SrAl2HfO6 (Imm2) / AM05 / computed minimum direct energy gap: 4.007 eV